## Rb2IrAgH6 in P-3m1, no. 164
r²SCAN results
field gradient Vzz (Ir): 9.04 ×10²¹ V/m²
field gradient's asymmetry (Ir): 0.00